DFT results

Crystal; Space group; Method; Remark; Energy of formation [eV per atom]
Mn4Ir2Co4NiPdGa4; I-42m; MACE-MPA-0 (machine-learned potential); -; -0.3
MoNb3ZrHfN6; Amm2, #38; TM; doubtful: it includes the strain energy of another functional's geometry; -1.3